At the GGA-PBEsol level, SnCoIrMn [F-43m] (+1% [110] uniaxial strain) shows an electronic DOS in a window of about ±0.2 eV centered on the Fermi energy of 0.273 states/eV per atom, a mean Fermi velocity ⟨vF⟩ of 6.003 10⁵ m/s, a degree of spin polarisation around EF of 87.69 %, a maximum local spin moment of 3.410 μ_B, a total energy per atom referenced to zero strain of 0.796 meV atom⁻¹ and a uniaxial normal stress (compression negative) of 1.882 GPa.